formula, symmetry, case, method, Fermi velocity averaged over the Fermi surface [×10⁵ m/s]
Ta2Be, #140, DFT-r2SCAN optimised crystal structure, LAK, 4.51
Pd5B2, #15, "r²SCAN geometry, b < c < a setting", HSE06, 6.68